Calculations on Sc8Ge3BiTe4 (space group R-3m) with LDA yield a near-Fermi-level density of states (DOS, window half-width ≈ 0.4 eV) of 0.289 states/eV per atom. Calculations on the neutral point defect V_C in Y2SnC (space group R-3m) (supercell size: 28 atoms) with r2SCAN yield a near-Fermi-level density of states (DOS, window half-width ≈ 0.4 eV) of 0.361 states/eV per atom.